Computed values

gaseous AsH2(SH) by PBE0-D3(BJ) => distance from the central As to the ligand H atom 1.520 Å, distance from the central As to the ligand S atom 2.244 Å, partial charge on the central As from IAO population analysis 0.19 e, net atomic charge of the central arsenic atom by Bader partitioning 0.84 e